Computed values

hydroxylated α-cristobalite SiO₂(101) (4.9 OH/nm², single silanols), etch step (*O)3SiBr + HF(g) + H2O(g) → (*O)2SiBrF + *OH + H2O(g) (HF breaking the Si-O back bond, with H2O as the proton's relay), simulation box with 1.63 nm² in-plane area by RPBE//r2SCAN+rVV10 (remark: r2SCAN+rVV10 missed its lab check on barriers) -> TS energy relative to isolated reactants 1.03 eV
an O vacancy holding one H in amorphous In-W oxide (In:W = 5:1) by DFT-HSE06 (remark: a learned potential made the glass; not checked against measurements; in r2SCAN it would probably ionise first at some sites) -> site-to-site standard deviation of the minimum single-hop barrier from metal-bound H to a hydroxyl, q = +1 0.28 eV, site-to-site standard deviation of the lowest H hopping barrier, metal-to-metal hops, q = +1 0.72 eV
In-Ga-Zn oxide (amorphous, 3:1:1 metal atomic ratio), In atom (with a share of the trapped electrons; neighbours O at 2.06, 2.14 and 2.15 Å; nearest metal In at 2.80 Å; 5.17 Å from the defect) at interstitial H (charge -1; as a hydroxyl; nearest metals Zn at 2.3 Å, In at 2.4 Å, In at 2.5 Å, In at 3.0 Å and In at 3.2 Å) by DFT-r2SCAN (remark: a learned potential made the glass; it may ionize in a larger cell; metals trap two of the electrons, and in HSE06 such forms are almost never as stable as charge +1) -> change in s-orbital occupation in the atomic sphere relative to the same atom in the defect-free structure 0.17
Rh (Fm3̄m), decohesion at a (111) layer of platinum atoms substituting for rhodium, Pt areal density 4.0 nm⁻², i.e. 1 per 4 in-plane primitive cells, uncharged cell, interlayer spacing 2.19 Å at the cut by r2SCAN+rVV10 on r2SCAN geometries (remark: the same calculation in r2SCAN missed its lab check; r2SCAN probably overstates the clean faces' magnetism) -> change in relaxed work of separation per Pt atom (bulk-to-surface segregation energy, negative if embrittling) -0.37 eV, relaxed (W_sep − W_sep,pure)/W_sep,pure -4.5 %
CuAu-I ordered As₂GaIn, pair made of a sulfur dopant on an arsenic site and the gallium vacancy, alloy with ordered site occupancies, energetically preferred defect structure taken separately for each charge by HSEsol (remark: not checked against measurements) -> (0/-) charge transition level above the VBM 0.02 eV, pressure derivative of the (0/-1) level position above the valence-band maximum -5 meV/GPa, pressure coefficient of the (0/-1) transition level relative to the conduction band, as depth below the CBM 101 meV/GPa
AlHF* → AlH* + F* on the Al-terminated Ni₂Al₃(101̄1) surface by harmonic transition-state theory on RPBE//rev-vdW-DF2 -> log10 of the rate constant of the forward reaction in s⁻¹ at 200 °C 8.5, log10 of the rate constant of the forward reaction in s⁻¹ at 300 °C 9.2, log10 of the rate constant of the forward reaction in s⁻¹ at 400 °C 9.7, log₁₀(k_−1/s⁻¹), reverse step, per site with θ = 1 for each reacting adsorbate, T = 300 °C 8.4
IrO₂ (P4₂/mnm), C at a vacancy trap on the O sublattice by PBEsol on rescaled r2SCAN geometries (remark: not checked against measurements) -> log₁₀ cv for 50% C trapping at 100 °C (cv in vacancies per host atom) -58.6, log₁₀ cv for 50% C trapping at 400 °C (cv in vacancies per host atom) -32.4, log₁₀ cv for 50% C trapping at 800 °C (cv in vacancies per host atom) -20.3
S in place of Si at the coincidence heterointerface of tetragonal MoSi₂(110) and Si-terminated zinc-blende (3C) SiC(111), 0.71 nm² of interface per solute atom, surface cell ratio 4:9, relative rotation 0.1°, residual SiC strain -2% / -2.3% by DFT-r2SCAN (remark: not checked against measurements; an idealized interface, with no sites tried inside the SiC) -> solute binding energy at the most stable site relative to a substitutional site in bulk MoSi₂, negative if bound -2.03 eV
α-AlF3(01-12) at its sixfold site, reaction Al(hfac)3* → Al vacancy + Al(hfac)3(g) at a top Al atom (originally bonded to 6 F), 1.92 nm² cell by rev-vdW-DF2//r2SCAN+rVV10 (remark: not checked against measurements; a state may be metastable) -> desorption energy (E_des) of the etch product 2.69 eV
V_O with added H near the a-La₂O₃/a-SiO₂ interface, a-La₂O₃ side of interface 1, d = 1.8 Å by DFT-HSE06 (remark: one site in one model; this method missed its lab check) -> isotropic hyperfine coupling constant A_iso of the 139La nucleus with the most spin density, charge state 0 131.1 MHz
InAlP2 (P-4m2) with Zn on 6.25% of the Al sites (6.8×10²⁰ cm⁻³), ordered alloy, periodic array of neutral dopants, at the undoped r2SCAN lattice, no spin-orbit coupling by TASK on r2SCAN geometries (remark: the same calculation in HSE06 missed its lab check; the band edge that is followed isn't the host's outermost in this method) -> calculated ΔEg (undoped host, same hole density, jellium background) 0.032 eV
fluorine-modified monoclinic ZrO₂(1̄11) (formerly bare, O substituted by 2 F, 0.8 per nm²), recoil ejection of F from the surface, fluorine at a depth of 0.18 Å from the slab's highest atom, attached through 2 F–Zr bonds, recoiling perpendicularly outward, 0 K, 1.33 nm² cell by PBEsol on r2SCAN geometries (remark: not checked against measurements) -> E_removal (neutral F to infinite separation, unrelaxed) 7.45 eV
AlIr (Pm3̄m), vacancy-assisted zinc migration, occupying the Ir lattice site, associated with a missing Ir atom by optB86b-vdW on r2SCAN geometries (remark: the same calculation in r2SCAN missed its lab check; an upper bound) -> Ea for diffusion at constant cv 4.37 eV
amorphous In-Ga-O with In:Ga = 1:2, O atom (bonded to 1 In and 2 Ga at 1.82 to 2.11 Å), no defects, quench #7 by DFT-r2SCAN (remark: such values missed their lab check; a learned potential made the glass) -> NQCC C_Q for ¹⁷O 6.02 MHz, electric field gradient asymmetry parameter 0.11
SiH3SiH2 adsorbed on Si-terminated IrSi(011) (axes b < a < c) precovered with 2.5 CH2CHCH2 per nm², slab area 1.57 × 10⁻¹⁴ cm² per cell by rev-vdW-DF2 (remark: this method missed its lab check on clean surfaces; an adsorbate has partly split) -> ΔE_ads relative to the clean surface (positive = weaker adsorption) 0.41 eV
β-Si₃N₄(0001) with surface densities of 6.0 nm⁻² OH and 6.0 nm⁻² NH, following replacement of 4.0 nm⁻² OH with Br, periodic surface cell, 1.50 nm² in area by r2SCAN+rVV10 (remark: the starting surface has a lower form) -> change in vacuum level on surface modification, aligned to the potential in the slab interior -0.17 eV
fluorinated (1̄11) surface of monoclinic HfO₂ with 18.3 F atoms per nm², surface Hf atom (bonded to 3 O and 4 F, and to F of the adsorbate; 2.1 Å below the adsorbate-free surface's top heavy atom) beside intact adsorbed BF3, adsorbed at an areal density of 0.76/nm² by r2SCAN ΔSCF on r2SCAN+rVV10 geometries (remark: its lab check passed, but had no case like this; the surface is metastable, as it has a lower form; a bond of the surface opens; less sure for a transition metal in a compound) -> XPS chemical shift of Hf 4f7/2 from the substrate component 1.11 eV, Hf 4f7/2 BE shift from the substrate line (initial-state part only) 0.79 eV, final-state component of the Hf 4f7/2 CLS (referenced to the substrate line) 0.32 eV
a free-standing (0001) film of 6 cation layers cut from wurtzite (P63mc) ZnO, 2×2 cell, with 1 × (OH⁻ added on the positive face and H⁺ added on the negative face) per 36 Å² cell by r2SCAN on r2SCAN+rVV10 geometries (remark: not checked against measurements; unsure, as the film's gap is nearly or fully closed in r2SCAN+rVV10; includes the effect of the field from its faces' net charge; the bare film is only metastable) -> total-energy change per pair of compensating surface charges, relative to the bare film, with H₂O consumed (negative if favored) -3.607 eV
α-Al₂O₃, pair made of a lanthanum dopant on an aluminum site and an oxygen self-interstitial, charge +1, spin 1/2, about C1 symmetry, nucleus: O with 4 Al at 1.82 to 1.99 Å, 2.96 Å from the atom with the most spin by DD-PBE0 on HSE06 geometries -> isotropic hyperfine interaction with the oxygen-17 nucleus -2.51 MHz, ¹⁷O anisotropic HFCC A_aniso (A∥ = A_iso + 2A_aniso) -1.78 MHz, quadrupolar coupling constant χ of oxygen-17 2.69 MHz, Voronoi atomic spin population ρ 0.007 electrons
amorphous In-Ga-Zn oxide (In:Ga:Zn = 1:4:1), O atom (bonded to 2 Ga and 1 Zn at 1.83 to 1.96 Å), defect-free, quenched sample 3 by DFT-r2SCAN (remark: such values missed their lab check; a learned potential made the glass) -> NQCC C_Q for ¹⁷O 5.45 MHz, electric field gradient asymmetry parameter 0.40
clean RuAl(110) surface, ordered monolayer of the thiol C18H38S (R-SH → RS* + ½ H2, R = octadecyl), areal density 5.32 nm⁻², 2-molecule supercell by optB88-vdW on rev-vdW-DF2 geometries (remark: not checked against measurements; r2SCAN+rVV10's magnetism here may be an artefact; noisy by about 0.05 eV) -> work function of the surface without the monolayer 4.91 eV
orthorhombic (Pca2_1) Hf₀.₅Zr₀.₅O₂(001) ferroelectric capacitor with Ti-terminated TiN(111) electrodes at zero bias, 8 cation planes thick, ordered alloy, rock-salt TiN strained to fit the film, abrupt single-domain model, polarization counted from cubic fluorite, with Ta in place of all the outermost cations and 1/2 O added for each outermost cation at its top interface, polarized away from the top interface by RPBE on r2SCAN+rVV10 geometries (remark: not checked against measurements; the film became distorted at an interface) -> through-thickness electric field in the film (positive along P, negative against it) -4.9 MV/cm
clean GaN(101̄0) surface, ordered monolayer of the thiol C4H10S (R-SH → RS* + H*, R = butyl, H* on a surface anion), areal density 4.06 nm⁻², 2-molecule supercell by BEEF-vdW on rev-vdW-DF2 geometries (remark: not checked against measurements) -> per-molecule reaction energy ΔEr (from the uncoated surface and gaseous reactant, ΔEr < 0 favorable) -2.67 eV
AlN(101̄0) with one OH on each surface Al atom and one H on each surface N atom, surface O atom (bonded to 2 H and Al; donating an H bond to F, donating an H bond to O; 0.1 Å above the adsorbate-free surface's top heavy atom) beside intact adsorbed WF6, adsorbed at an areal density of 1.08/nm² by r2SCAN ΔSCF on r2SCAN+rVV10 geometries (remark: its lab check passed, but had no case like this; the surface is metastable, as it has a lower form; partly dissociated, with a bond stretched by over 18%; at best metastable, as a reacted form is lower; a bond of the surface opens) -> O 1s binding energy (referenced to the vacuum level of the adsorbate-free surface, calibrated to one measured line) 538.72 eV
(0001) face of ruthenium with 25% of its hcp hollows filled by oxygen in a 2×2 superstructure, surface Ru atom (bonded to 9 Ru, and to O of the adsorbate; 1.2 Å below the adsorbate-free surface's top heavy atom) beside intact adsorbed SO2, adsorbed at an areal density of 0.99/nm² by r2SCAN ΔSCF on r2SCAN+rVV10 geometries -> EB(Ru 3d5/2) (EF = 0, calibrated to one experimental line) 279.72 eV, XPS chemical shift of Ru 3d5/2 from the substrate component -0.28 eV, Ru 3d5/2 BE shift from the substrate line (initial-state part only) -0.22 eV, final-state component of the Ru 3d5/2 CLS (referenced to the substrate line) -0.06 eV
rutile SnO2 (P42/mnm), Y on Sn's site, charge 0, spin 1/2, about Cs symmetry, nucleus: Sn with 6 O at 2.06 to 2.08 Å, 4.74 Å from the atom with the most spin, mean of 2 alike by r2SCAN on HSE06 geometries (remark: the isotropic part lacks core polarization) -> a_iso(¹¹⁹Sn) 31.7 MHz, A_dip(¹¹⁹Sn) (A∥ = A_iso + 2A_dip) -0.45 MHz
Si(110), with one H on each top Si atom, ordered monolayer of the alkyne C6H10 (Si-H* + R-C≡CH → Si-CH=CHR*, R = butyl), 4.79 molecules per nm², 2 per cell by r2SCAN+rVV10 on rev-vdW-DF2 geometries (remark: not checked against measurements) -> per-molecule reaction energy ΔEr (from the uncoated surface and gaseous reactant, ΔEr < 0 favorable) -2.33 eV
fluorinated bixbyite In2O3(111), with 10.1 F per nm², recoil ejection of O from the surface, kick along the outward normal to the O atom, which has 4 O-In bonds to the surface and lies 2.36 Å below the highest atom, 1.78 nm² cell at 0 K, one trajectory after a recoil of 8.522 eV by r2SCAN molecular dynamics -> restoring force F acting on the recoiling O atom at 5.37 fs 1.68 eV/Å, restoring force F acting on the recoiling O atom at 11.05 fs 3.37 eV/Å, restoring force F acting on the recoiling O atom at 16.34 fs 4.55 eV/Å, restoring force F acting on the recoiling O atom at 24.33 fs 3.71 eV/Å, restoring force F acting on the recoiling O atom at 35.29 fs 1.45 eV/Å, restoring force F acting on the recoiling O atom at 49.17 fs 0.91 eV/Å
gas-phase abstraction Ru(C2H5)Cp(CO)2 + O → Ru(C2H4)Cp(CO)2 + OH by ωB97M-V//ωB97X-D3(BJ) -> Eckart κ(T) for the highest transition state at T = 100 °C 1.4, Eckart κ(T) for the highest transition state at T = 200 °C 1.3, Eckart κ(T) for the highest transition state at T = 300 °C 1.2, Eckart κ(T) for the highest transition state at T = 400 °C 1.1
P42/nmc tetragonal ZrO₂ containing 6.25% magnesium and 12.5% tantalum on the metal sites, zero stress, one Zr₂₆Ta₄Mg₂O₆₄ special quasirandom structure (SQS) by DFT-r2SCAN (remark: not checked against measurements; the tetragonal cell is distorted, and is tetragonal only on average) -> mean optical dielectric constant 5.03
cubic perovskite O₃SrTi, vanadium dopant on a strontium site by DFT-r2SCAN -> dNN(V–O) at q = +3 1.75 Å, V off-site displacement, q = +3 0.98 Å, dNN(V–O) at q = +2 1.78 Å, V off-site displacement, q = +2 1.07 Å, dNN(V–O) at q = +1 1.98 Å, V off-site displacement, q = +1 0.92 Å
Mo₂N (I4₁/amd), vanadium dopant on a molybdenum site by DFT-r2SCAN -> partial charge on vanadium from Bader analysis 1.15 e, μ(V) 0 μ_B, Ω_rel -2.2 Å3, closest V-N contact 1.99 Å